First-principles data

compound  symmetry  case  functional  remark  volume per atom [Å3/atom]
PtRhCo8  P4/m, no. 83  biaxial ε_∥ = +3%, (001) plane  PBEsol  -  11.5
Mn2InAl  P4/mmm, no. 123  -  r2SCAN  doubtful  16.1